Simulation summary

formula, case, functional, remark, ¹⁷O quadrupole coupling constant (C_Q) [MHz]
amorphous Ga-Zn-O with Ga:Zn = 5:1, "O atom (bonded to 3 Ga at 1.80 to 2.17 Å), quenched structure 5, no defects", HSE06 on r2SCAN geometries, "such values missed their lab check; a learned potential made the glass; the sign means little, as η is near 1", -5.60